We ran WC on ordered Ta0.5Nb0.5O2 in Cmmm, orthorhombic and found that its electronic density of states near the Fermi level (within about 0.2 eV) is 0.486 states/eV per atom.
We ran DFT-PBE on Cd2Bi in P63/mmc, hexagonal (under an applied pressure of 3 GPa) (remark: doubtful) and found that its electronic density of states near the Fermi level (within about 0.2 eV) is 0.469 states/eV per atom.
When a freestanding sheet of MoReS2Se2 (biaxial in-plane strain ε = +1%) is calculated with DFT-PBEsol, the electronic density of states near the Fermi level (within about 0.2 eV) is 0.552 states/eV per atom.
We ran DFT-PBEsol on LuNiC2 in Amm2 and found that its electronic density of states near the Fermi level (within about 0.2 eV) is 0.275 states/eV per atom and its average Fermi velocity is 3.904 10⁵ m/s.
When Fe3Rh in Fm-3m, cubic (constrained to the Fe3Al lattice) is calculated with WC, the electronic density of states near the Fermi level (within about 0.2 eV) is 0.939 states/eV per atom, the average Fermi velocity is 2.709 10⁵ m/s, the spin polarization near E_F is 3.71 % and the max. atomic spin moment m_s is 2.591 μB.
When ordered Sn0.2Ge0.1Si0.7 in R3m, rhombohedral (biaxially strained by -1.5% in the (0001) plane) is calculated with rev-vdW-DF2, the electronic density of states near the Fermi level (within about 0.2 eV) is 0.088 states/eV per atom, the ΔE vs. the undeformed cell is 5.369 meV atom⁻¹ and the mean in-plane stress σ_∥ (positive = tensile) is -2.395 GPa.
When SbNbTe4 in P-6m2, hexagonal (+2.4% strain applied along the [1-100] axis) is calculated with vdW-DF2, the electronic density of states near the Fermi level (within about 0.2 eV) is 0.891 states/eV per atom.
We ran WC on TaNbCN in R3m, rhombohedral and found that its electronic density of states near the Fermi level (within about 0.2 eV) is 0.292 states/eV per atom and its average Fermi velocity is 7.658 10⁵ m/s.
When Mn2AlC2 in Cmmm, orthorhombic (constrained to the Mn2AlB2 lattice) is calculated with DFT-PBE, the electronic density of states near the Fermi level (within about 0.2 eV) is 0.469 states/eV per atom, the spin polarization near E_F is 17.93 % and the max. atomic spin moment m_s is 1.391 μB.
When AlZrCN in P4/mmm (+1.5% biaxial strain in the (001) plane, other dimensions held) is calculated with DFT-PBEsol, the electronic density of states near the Fermi level (within about 0.2 eV) is 0.250 states/eV per atom, the ΔE vs. the undeformed cell is 8.771 meV atom⁻¹ and the mean in-plane stress σ_∥ (positive = tensile) is 8.366 GPa.
We ran DFT-PBEsol on TaAl in Cmmm and found that its electronic density of states near the Fermi level (within about 0.2 eV) is 0.343 states/eV per atom, its average Fermi velocity is 5.811 10⁵ m/s, its Voigt–Reuss–Hill shear modulus is 70.75 GPa, its VRH Young's modulus is 185.1 GPa, its ν_VRH is 0.308 and its longitudinal acoustic velocity (polycrystalline average) is 4.934 km/s.
We ran WC on AuAgSn3 in C2, monoclinic ([001], [010] shear strain component = +2.4%) and found that its electronic density of states near the Fermi level (within about 0.2 eV) is 0.378 states/eV per atom, its ΔE vs. the undeformed cell is 0.604 meV atom⁻¹ and its τ is 0.350 GPa.